Simulation summary

At the PBEsol Born charges level, the cell's unreacted Si-H bonds (14, held in place) around the step H* + H* → H2(g) (with one atom from each of two neighbouring top atoms that aren't dimerised (GeH-H and GeH-H); each site atom also has an outer H) on H-terminated Si(001)-(2×1) (cell covering 2.4 square nanometres) (remark: not checked against measurements; the product may have lower forms; rough, from few k-points) shows a total integrated IR intensity of their stretching bands after the step (out-of-plane polarization) of 185 km/mol.

At the DFT-r2SCAN level, sodium on the aluminum site (Na_Al) in ordered In0.125Al0.875N (Cm) (ordered-alloy cell, site 2a, N coordination number 4, mean interatomic distance to these N atoms 1.91 Å) shows a N_unpaired (q = -1) of 1 and a N_unpaired (q = -2) of 0.0.